First-principles data

skutterudite Co2Ge3Te3 in R-3, Se on Te's site, site 18f at 0.05 0.6 0.6, in the growth that favours it most / r²SCAN with HSE06 band edges / defect formation energy of the 0 charge state for E_F at the valence band edge 0.18 eV
FeAl6 in #63, isolated Ru solute atom / DFT-r2SCAN (remark: it replaces Fe) / solution enthalpy at the solid solubility limit 0.01 eV / solute relaxation volume 5.9 Å³ per solute atom
Fe2Al in P-3m1, (0001) surface, ending in Fe over Fe and, on the other side, ending in Al over Fe / DFT-r2SCAN / surface energy γ̄ (mean of top and bottom surfaces) 2.51 J/m^2 / mean tensile surface stress averaged over in-plane directions 0.8 N/m
IrxRh1−xSi (x = 0.25) in #62, random solid solution / DFT-r2SCAN / volume 13.8 A^3/atom